First-principles data

cubic rocksalt (B1) Ga$_{0.75}$Sc$_{0.25}$N with 12.5% gadolinium substitution on the cation sublattice, fully relaxed, single Ga$_{30}$Sc$_{12}$Gd$_{6}$N$_{48}$ SQS
functional: r²SCAN
remark: not checked against measurements
unit-cell dimension a: 4.471 Å

single Ca atom on unsupported graphene with a six-carbon hole (one ring) functionalized with H, one per rim atom on all 6 rim atoms, at the energy maximum along the penetration reaction coordinate
functional: r²SCAN+rVV10
atom-to-midplane distance of the sheet: 0.00 Å
electrons lost by Ca according to Bader charge analysis: 1.47 e
m$_{Hirshfeld}$(Ca): 0.00 μB
total spin moment of the cell: 0 μB
minimum Ca–H distance: 2.21 Å
minimum Ca–C distance: 2.43 Å

monoclinic zirconium(IV) oxide (P2$_{1}$/c), $\mathrm{H_{i}}$ center, charge 0, spin 1/2, about C1 symmetry, nucleus: O with 4 Zr at 2.15 to 2.24 Å, 2.2 Å from the atom with the most spin
functional: DD-PBE0 on HSE06 geometries
remark: this charge is never the stable one
¹⁷O A$_{iso}$: 0.19 MHz
uniaxial hyperfine constant b of the oxygen-17 nucleus (A∥ = a + 2b): -2.68 MHz
¹⁷O C$_{Q}$: -0.76 MHz
atomic spin population (Voronoi partitioning): 0.035 electrons

polar o-Hf$_{0.5}$Zr$_{0.5}$O$_{2}$ with 6.25% of the cations replaced by Al and 1.56% of the O sites left vacant as compensation, (001) epitaxial film, biaxial strain of -2%, alloy modelled by one Hf$_{15}$Zr$_{15}$Al$_{2}$O$_{63}$ SQS, spatially uniform switching by oxygen transit through the metal planes, via Pbcm
functional: GGA-PBEsol
remark: the same calculation in r2SCAN+rVV10 missed its lab check; real films switch at far lower fields
homogeneous-switching coercive field from the path's steepest slope, forward: 16.4 MV/cm
E$_{c}$,int from the path's maximum slope, backward direction: 13.2 MV/cm

bare Ru(0001), Br atom (bonded to Hf, and to Ru of the surface; one of 2 alike) of intact adsorbed HfBr4, coverage 0.99 per nm²
functional: r²SCAN on r²SCAN+rVV10 geometries
ground-state Bader charge of Br: -0.56 e
Bader charge of Br with the core hole (hole charge included): -0.01 e
change in adsorbate Bader electron population from the ground state to the core-hole state (overestimates electron transfer): 0.66
difference between the highest and lowest initial-state Br 3d5/2 shifts of like atoms: 0.07 eV

gaseous CH2C(O)OH
functional: ωB97M-V//ωB97X-D3(BJ)
remark: not checked against measurements
adiabatic electron affinity EA_ad: 1.75 eV

unimolecular decomposition of CClBr$_{2}$I(g) to CBr$_{2}$I(g) and Cl(g)
functional: PBE0-D3(BJ)//ωB97X-D3(BJ)
remark: not checked against measurements
D_0: 2.77 eV

methyl-terminated amorphous SiO$_{2}$ with residual OH (2.8 Si-CH$_{3}$ and 1.4 OH per nm²), a model of SiOCH, reaction [C10H22Si]H* + RuO4 → [C10H22Si]ORuO2(OH)* at a full inhibitor layer of (dimethylamino)dimethyl(octyl)silane (bound by SiMe2(nOct)(NMe2) + H* → SiC10H23* + C2H7N; 0.7 per nm²), 1.45 nm² slab cell, gas phase at 10 Pa
functional: transition-state theory on r²SCAN+rVV10
remark: not checked against measurements; one patch of a glass that a learned potential made; the product can fall back, so it assumes a further step that takes 1 s; the slab may have a lower form; with estimated vibrations
log10(r$_{net}$ / s⁻¹) per site at 150 °C, competing reactions neglected: -5.3
log10(r$_{net}$ / s⁻¹) per site at 250 °C, competing reactions neglected: -5.1
log10(r$_{net}$ / s⁻¹) per site at 350 °C, competing reactions neglected: -6.3